Computed values

transition-state theory on r2SCAN+rVV10 predicts that the reaction N-H* + MoCp2H2 → N-MoH(C5H5)2* + H2 (MoCp2H2 = bis(cyclopentadienyl)dihydridomolybdenum) at a full inhibitor layer of acetic acid (bound by AcOH + NH2* → C2H3O2* + NH3; 4.3 per nm²) on amorphous Si3N4 with surface densities of 4.3 NH2 and 4.3 NH per nm² (supercell area 1.16 nm², p_gas = 10 Pa) (remark: not checked against measurements; a spectator ligand has slipped on or left its metal; an unconfirmed saddle; its edge-sharing tetrahedra may be unusually reactive; one patch of a glass that a learned potential made; the separated products may be too high; the slab has a lower form; with estimated vibrations) has a log10 of the site-normalised net rate (s⁻¹) at 150 °C, parallel reactions not considered of -29.1, a log10 of the site-normalised net rate (s⁻¹) at 250 °C, parallel reactions not considered of -23.9 and a log10 of the site-normalised net rate (s⁻¹) at 350 °C, parallel reactions not considered of -20.3. optB88-vdW//r2SCAN+rVV10 predicts that the reaction O-H* + Co(iPr-amd)2 → O-Co(iPr-amd)* + HiPr-amd (Co(iPr-amd)2 = bis(N,N'-diisopropylacetamidinato)cobalt) on non-crystalline SiO2 with 4.1 surface OH groups per square nanometer (A = 1.45 nm² per cell) (remark: not checked against measurements; its electronic state is in doubt; one patch of a glass that a learned potential made; the slab has a lower form) has an overall reaction energy, separated reactants to separated products of -0.62 eV. transition-state theory on rev-vdW-DF2//r2SCAN+rVV10 predicts that the reaction ZrCp(NMe2)3 → Zr(C5H5)(NMe2)2* + NMe2* (ZrCp(NMe2)3 = (cyclopentadienyl)tris(dimethylamido)zirconium) at a full inhibitor layer of butanethiol (bound by BuSH → C4H9S* + ½ H2; 6.1 per nm²), less one molecule per cell, on bare W(110) (1.48 nm² cell, gas at 10 Pa) (remark: not checked against measurements; a surface atom is drawn up, over an unknown barrier; from a constrained structure, not a true saddle; the final products' energy is unknown; the reference layer relaxed to a lower form; with estimated vibrations) has a log10 of the site-normalised net rate (s⁻¹) at 150 °C, parallel reactions not considered of -79.6, a log10 of the site-normalised net rate (s⁻¹) at 250 °C, parallel reactions not considered of -65.7 and a log10 of the site-normalised net rate (s⁻¹) at 350 °C, parallel reactions not considered of -56.2. rev-vdW-DF2//r2SCAN+rVV10 gives the reaction Mo(PhEt)* + H2 → MoH(PhEt·H)* on AlN(0001), with NH2 on three in four of the top Al atoms and NH3 on the rest, carrying the product of Mo(PhEt)2 → Mo(PhEt)* + PhEt (A = 1.00 nm² per cell) (remark: not checked against measurements; a higher saddle may lie on the way; a lower path may exist; its electronic state is in doubt; the adsorbed and transition states count from slightly different forms of the surface; the polar slab has an unscreened field; the precursor's own reaction is doubtful; the reference surface relaxed to a lower form) an activation barrier relative to the adsorbed state of 0.79 eV. transition-state theory on ωB97M-V//r2SCAN+rVV10 predicts that the reaction MoOCl3* + H2 → MoHCl3(OH)* on hydroxylated monoclinic ZrO2(-111) (4.5 bridging OH per nm²) bearing the product of O-H* + MoOCl4 → O-MoOCl3* + HCl (supercell area 1.33 nm², p_gas = 10 Pa) (remark: not checked against measurements; the product can fall back, so it assumes a further step that takes 1 s; with estimated vibrations) has a log10 of the site-normalised net rate (s⁻¹) at 150 °C, parallel reactions not considered of -21.1, a log10 of the site-normalised net rate (s⁻¹) at 250 °C, parallel reactions not considered of -16.6, a log10 of the site-normalised net rate (s⁻¹) at 350 °C, parallel reactions not considered of -14.9 and a log10 of the site-normalised net rate (s⁻¹) at 450 °C, parallel reactions not considered of -14.5. r2SCAN+rVV10 predicts that the reaction [C6H12BO2]* + Ru(EtCp)2 → EtCp* + [C6H12BO2]Ru(EtCp)* (Ru(EtCp)2 = bis(ethylcyclopentadienyl)ruthenium) at a full inhibitor layer of pinacolborane (bound by HBpin → BC6H12O2* + ½ H2; 2.5 per nm²) on bare ruthenium(0001) (A = 1.57 nm² per cell) (remark: not checked against measurements; from a constrained structure, not a true saddle) has an apparent activation energy relative to the separated reactants of 5.60 eV and an activation barrier relative to the adsorbed state of 6.25 eV. transition-state theory on HSE06-D3(BJ)//r2SCAN+rVV10 predicts that the reaction Hf(NMe2)4 → Hf(NMe2)3* + NMe2* (Hf(NMe2)4 = tetrakis(dimethylamido)hafnium) at a full inhibitor layer of aniline (bound by aniline + OH* → C6H6N* + H2O; 4.9 per nm²) on hydroxylated wurtzite ZnO(0001) (5.6 bridging OH/nm²) (supercell area 1.44 nm², p_gas = 10 Pa) (remark: not checked against measurements; from a constrained structure, not a true saddle; the final products' energy is unknown; the polar slab has an unscreened field; with estimated vibrations) has a log10 of the site-normalised net rate (s⁻¹) at 150 °C, parallel reactions not considered of -95.9, a log10 of the site-normalised net rate (s⁻¹) at 250 °C, parallel reactions not considered of -79.0 and a log10 of the site-normalised net rate (s⁻¹) at 350 °C, parallel reactions not considered of -67.6. transition-state theory on r2SCAN+rVV10 gives the reaction Si-H* + Ru(tmm)(CO)3 → Si-Ru(CO)3(tmm·H)* (Ru(tmm)(CO)3 = tricarbonyl(trimethylenemethane)ruthenium) on dimerized Si(100)-(2×1) slab bearing one NH2 per dimer along one side of the row and one H per dimer along the other (supercell area 1.18 nm², p_gas = 10 Pa) (remark: this method missed its lab check on sticking probabilities; from a constrained structure, not a true saddle; with estimated vibrations) a log₁₀ of the Arrhenius prefactor for the surface reaction starting from the adsorbed state, in s⁻¹, at 250 °C of 11.8 and a log10 of the surface reaction rate constant relative to the adsorbed state, k in s⁻¹, T = 250 °C of -4.3. rev-vdW-DF2//r2SCAN+rVV10 gives the reaction MoO2Br2 → MoO2Br* + Br* (with one of the surface's O pulled off it and onto the Mo in the product's settled form) on wurtzite CoO(0001) with 5.7 bridging OH per nm² (a model of cobalt's native oxide) (1.40 nm² cell) (remark: r2SCAN+rVV10 missed its lab check on barriers; a lower path may exist; an unconfirmed saddle; includes a rearrangement of the surface; this method nearly closes the oxide's gap) an activation barrier relative to the adsorbed state of 0.97 eV. transition-state theory on optB88-vdW//r2SCAN+rVV10 predicts that the reaction HfCl4 → HfCl3* + Cl* at a full inhibitor layer of butanethiol (bound by BuSH → C4H9S* + ½ H2; 5.7 per nm²), less one molecule per cell, on bare iridium(111) (supercell area 1.59 nm², p_gas = 10 Pa) (remark: not checked against measurements; with estimated vibrations) has an activation energy for reaction out of the adsorbed state from the Arrhenius equation at 250 °C of 1.35 eV, a log10 of the surface reaction rate constant relative to the adsorbed state, k in s⁻¹, T = 250 °C of 0.1, a log10 of the backward rate constant (s⁻¹) at 250 °C of 3.8 and a log10(forward TOF / s⁻¹) at 250 °C, without the back reaction of -5.8. optB88-vdW//r2SCAN+rVV10 gives the reaction Ru(tmm)(CO)3 → Ru(tmm)(CO)2* + CO* (Ru(tmm)(CO)3 = tricarbonyl(trimethylenemethane)ruthenium) at a full inhibitor layer of (dimethylamino)dimethyl(octyl)silane (bound by SiMe2(nOct)(NMe2) → SiC12H28N* + ½ H2; 1.1 per nm²) on clean TiN(100) (A = 1.78 nm² per cell) (remark: not checked against measurements; from a constrained structure, not a true saddle; other bonds change too; the top may be a constrained point on the way into the layer) an apparent activation energy relative to the separated reactants of 0.33 eV, an activation barrier relative to the adsorbed state of 1.01 eV and a shift of the transition-state energy by the inhibitor, inhibited less uninhibited surface, each at its best site of 0.90 eV. r2SCAN+rVV10 predicts that the reaction Mo(C6H6)* + H2 → MoH(C6H6·H)* on a-TiO2 surface (4.1 OH·nm⁻²) after conversion of Mo(C6H6)2 to Mo(C6H6)* with C6H6 evolution (A = 1.46 nm² per cell) (remark: not checked against measurements; one patch of a glass that a learned potential made; the precursor's own reaction is doubtful; the product is barely a minimum; the reference surface relaxed to a lower form) has a reaction energy from the separated reactants to the adsorbed products of 0.22 eV. ωB97M-V//r2SCAN+rVV10 gives the reaction O-H* + Hf(NMe2)4 → O-Hf(NMe2)3* + HNMe2 (Hf(NMe2)4 = tetrakis(dimethylamido)hafnium) on OH-terminated hexagonal La2O3(0001) at a coverage of 10.0 OH nm⁻² (A = 1.20 nm² per cell) (remark: not checked against measurements; other bonds change too; the slab has a lower form; the surface has many forms, and lower ones may exist) a reaction energy from the separated reactants to the adsorbed products of -2.36 eV, an overall reaction energy, separated reactants to separated products of -2.02 eV and a desorption energy of the gaseous by-product of 0.34 eV. transition-state theory on rev-vdW-DF2//r2SCAN+rVV10 predicts that the reaction Ru(chd)(CO)3 → Ru(chd)(CO)2* + CO* (Ru(chd)(CO)3 = tricarbonyl(1,3-cyclohexadiene)ruthenium) at a full inhibitor layer of pyridine (bound by pyridine → C5H4N* + ½ H2; 4.7 per nm²), less one molecule per cell, on bare copper(111) (supercell area 1.48 nm², p_gas = 10 Pa) (remark: not checked against measurements; an unconfirmed saddle; the inhibitors move aside, over an unknown barrier; the product can fall back, so it assumes a further step that takes 1 s; with estimated vibrations) has a log10 of the site-normalised net rate (s⁻¹) at 150 °C, parallel reactions not considered of -29.4, a log10 of the site-normalised net rate (s⁻¹) at 250 °C, parallel reactions not considered of -26.5 and a log10 of the site-normalised net rate (s⁻¹) at 350 °C, parallel reactions not considered of -24.6. ωB97M-V//r2SCAN+rVV10 predicts that the reaction Ru(dmbd)(CO)3 → RuC9H10O3* (in which its C bonds to the surface's O; Ru(dmbd)(CO)3 = tricarbonyl(2,3-dimethylbutadiene)ruthenium) on HfO2 (amorphous, bare surface) (A = 1.19 nm² per cell) (remark: not checked against measurements; one patch of a glass that a learned potential made) has a reaction energy from the separated reactants to the adsorbed products of -1.48 eV. HSE06-D3(BJ)//r2SCAN+rVV10 predicts that the reaction O-H* + MoO2Cl2 → O-MoO2Cl* + HCl at a full inhibitor layer of pyridine (bound by pyridine → C5H4N* + H*; 2.0 per nm²), less one molecule per cell, on amorphous MoO3, OH coverage 4.1 nm⁻² (native MoOx model) (A = 1.46 nm² per cell) (remark: not checked against measurements; a lower path may exist; from a constrained structure, not a true saddle; its electronic state is in doubt; one patch of a glass that a learned potential made; the constraint may raise the top) has an activation barrier relative to the adsorbed state of 1.39 eV. transition-state theory on optB88-vdW//r2SCAN+rVV10 predicts that the reaction Ge-H* + RuO4 → Ge-(RuO4·H)* on Si0.5Ge0.5(100)-(2×1), with one H on each dimer atom (1.22 nm² cell, gas at 10 Pa) (remark: r2SCAN+rVV10 missed its lab check on sticking probabilities; a lower, reacted state exists; one random arrangement of the alloy; with estimated vibrations) has a log10 of the surface reaction rate constant relative to the adsorbed state, k in s⁻¹, T = 250 °C of 11.8. transition-state theory on rev-vdW-DF2//r2SCAN+rVV10 predicts that the reaction Ru(tmm)(CO)3 → Ru(tmm)(CO)2* + CO (Ru(tmm)(CO)3 = tricarbonyl(trimethylenemethane)ruthenium) on rutile SnO2(110) with 4.7 nm⁻² terminal OH and 4.7 nm⁻² bridging OH (supercell area 1.29 nm², p_gas = 10 Pa) (remark: this method missed its lab check on sticking probabilities; sensitive to the slab's thickness; with estimated vibrations) has an activation energy for reaction out of the adsorbed state from the Arrhenius equation at 250 °C of 1.60 eV, a log10 of the surface reaction rate constant relative to the adsorbed state, k in s⁻¹, T = 250 °C of -2.1, a log10 of the backward rate constant (s⁻¹) at 250 °C of 8.3 and a log10 γ (γ = reaction probability per collision) at 250 °C of -15.9. transition-state theory on rev-vdW-DF2//r2SCAN+rVV10 gives the reaction Ru(tmm)(CO)3 → Ru(tmm)(CO)2* + CO* (Ru(tmm)(CO)3 = tricarbonyl(trimethylenemethane)ruthenium) at a full inhibitor layer of acetic acid (bound by AcOH → C2H3O* + O* + ½ H2; 3.9 per nm²), less one molecule per cell, on bare molybdenum(110) (supercell area 1.54 nm², p_gas = 10 Pa) (remark: not checked against measurements; from a constrained structure, not a true saddle; the inhibitors move aside, over an unknown barrier; the top is only an upper limit; the top may be a constrained point on the way into the layer; with estimated vibrations) a log10 of the site-normalised net rate (s⁻¹) at 150 °C, parallel reactions not considered of -13.0, a log10 of the site-normalised net rate (s⁻¹) at 250 °C, parallel reactions not considered of -11.1 and a log10 of the site-normalised net rate (s⁻¹) at 350 °C, parallel reactions not considered of -9.7. transition-state theory on ωB97M-V//r2SCAN+rVV10 predicts that the reaction Hf(NEtMe)4 → Hf(NEtMe)3* + NEtMe* (Hf(NEtMe)4 = tetrakis(ethylmethylamido)hafnium) on a-Al2O3 (F coverage: 7.2 nm⁻²) (supercell area 2.22 nm², p_gas = 10 Pa) (remark: r2SCAN+rVV10 missed its lab check on sticking probabilities; includes a rearrangement of the surface; one patch of a glass that a learned potential made; the slab has a lower form) has a log10 of the site-normalised net rate (s⁻¹) at 150 °C, parallel reactions not considered of 2.0, a log10 of the site-normalised net rate (s⁻¹) at 250 °C, parallel reactions not considered of 3.8, a log10 of the site-normalised net rate (s⁻¹) at 350 °C, parallel reactions not considered of 4.0 and a log10 of the site-normalised net rate (s⁻¹) at 450 °C, parallel reactions not considered of 4.0. transition-state theory on optB88-vdW//r2SCAN+rVV10 predicts that dicarbonyl(cyclopentadienyl)cobalt adsorbed on bare Co(0001) (0.84 nm² cell, gas at 10 Pa) (remark: not checked against measurements) has a log10 of the equilibrium site occupancy (fraction of sites) by the intact molecule at 250 °C, neglecting reactions of 0.0. transition-state theory on r2SCAN+rVV10 predicts that the reaction Hf(NMe2)4 → C8H23HfN4* + H* (by C-H scission; Hf(NMe2)4 = tetrakis(dimethylamido)hafnium) at a full inhibitor layer of (dimethylamino)trimethylsilane (bound by SiMe3(NMe2) → SiC5H14N* + H*; 2.7 per nm²) on bare CoSi2(111), ending in a Si-Co-Si trilayer (1.10 nm² cell, gas at 10 Pa) (remark: not checked against measurements; from a constrained structure, not a true saddle; with estimated vibrations) has a log₁₀ of the Arrhenius prefactor for the surface reaction starting from the adsorbed state, in s⁻¹, at 250 °C of 6.5 and a log10 of the surface reaction rate constant relative to the adsorbed state, k in s⁻¹, T = 250 °C of -30.7. transition-state theory on r2SCAN+rVV10 (no better than guessing on published processes) gives the initial uptake of dichlorobis(cyclopentadienyl)hafnium with no inhibitor on bare Co(0001) surface relative to amorphous SiO2 with 4.1 OH nm⁻² (precursor pressure at the surface 10 Pa) (remark: this method missed its lab check on sticking probabilities; first steps on ideal surfaces, not a film's selectivity; one patch of a glass that a learned potential made; the limits are for a further step that takes 1 s or no time; the reference surface relaxed to a lower form; the slab has a lower form; this approach missed its lab check on selectivity; uptake on Co(0001) may be too high; uptake on SiO2 may be too low) a lower estimate of log10 of the relative uptake rate, Co(0001) vs. SiO2, at T = 150 °C of 0.0 and an upper limit of the common logarithm of the uptake rate on Co(0001) divided by that on SiO2, 150 °C of 2.0.